First-principles data

| crystal | space group | system | functional | result |
|---|---|---|---|---|
| monoclinic Ge3Si | No. 8 | Bi at the Ge position (Bi_Ge) (site 9 of 9), 1 in 27 | r2SCAN meta-GGA | cell length a 14.80 Å; b 3.989 Å; unit-cell edge length c 9.510 Å; average distance from the dopant site to its 4 nearest neighbors 2.694 Å; change in average atomic volume 2.709 % |
| hexagonal InNi4Sb(11-20) | No. 187 | 4.2 Å film | DFT-LDA | surface energy γ 1.33 J/m² |